First-principles data

PtTeO (space group No. 129), at the lattice parameters of NiTeO
functional: HSE06
theoretical band gap: 0.00 eV

Co₂PtGa₃ (space group No. 123)
functional: PBEsol
theoretical band gap: 0.00 eV